Simulation summary

Q: What does PET-OMAD-S (machine-learned potential) give for Rb<sub>4</sub>HClBr<sub>2</sub> [#10]?
A: The ΔE<sub>f</sub> is -1.45 eV atom⁻¹.

Task: estimate the DFT (r2SCAN) result for RaSrCaFeSe<sub>6</sub> [#216].
Answer: ΔE<sub>f</sub> -1.19 eV atom⁻¹

Q: What does DFT (r2SCAN) give for NiAu [R-3m]?
A: The ΔE<sub>f</sub> is 0.20 eV atom⁻¹.

Q: What does vdW-DF2 give for Ni3GeSe4 [Pc] (remark: doubtful: it includes the strain energy of another functional's geometry)?
A: The ΔE<sub>f</sub> is -0.13 eV atom⁻¹.

Q: What does hybrid DFT (HSE06) give for CdSn2Te3 [I4/mmm] (remark: doubtful: it includes the strain energy of another functional's geometry)?
A: The ΔE<sub>f</sub> is -0.30 eV atom⁻¹.

Q: What does BLYP give for Cu<sub>2</sub>ZnGeTe<sub>4</sub> [#39] (remark: doubtful: it includes the strain energy of another functional's geometry)?
A: The ΔE<sub>f</sub> is -0.09 eV atom⁻¹.

Task: estimate the DFT (r2SCAN) result for Sn<sub>2</sub>SiGeO<sub>8</sub> [#119].
Answer: ΔE<sub>f</sub> -2.02 eV atom⁻¹

Task: estimate the DFT (PBEsol) result for MgPb<sub>4</sub>SSe<sub>4</sub> [#87].
Answer: ΔE<sub>f</sub> -0.66 eV atom⁻¹